{"compound": "SnSi4C", "space_group": "Cm", "method": "r2SCAN meta-GGA", "nearest-neighbor distance averaged over Si atoms [Å]": 2.152}